{"compound": "AlNi2W", "space_group": "P4/mmm", "method": "r2SCAN", "bulk resistivity at room temperature [μΩ-cm]": 19.2}
{"compound": "CaSe2", "space_group": "C2/c", "method": "vdW-DF3-opt2", "volume per atom [A^3/atom]": 25.2}
{"compound": "WCa2Se5", "space_group": "C2", "method": "r2SCAN", "d_avg (Se site to first-shell neighbours) [Å]": 2.446}
{"compound": "MgZnSe2", "space_group": "Pmn21", "method": "r2SCAN", "formation energy per atom [eV per atom]": -1.07}